| formula | symmetry | case | theory | V/N [Å^3/atom] |
|---|---|---|---|---|
| Ta₃Mo₃Co₇ | R3m, No. 160 | - | DFT (r2SCAN) | 12.9 |
| LiLu₄AlSe₈ | F-43m, No. 216 | -2.4% (110) biaxial strain | DFT (PBEsol) | 24.6 |
| WAl | Cmmm, No. 65 | - | rev-vdW-DF2 | 15.3 |
| TiPdSi₂ | Pmmm, No. 47 | - | DFT (r2SCAN) | 14.0 |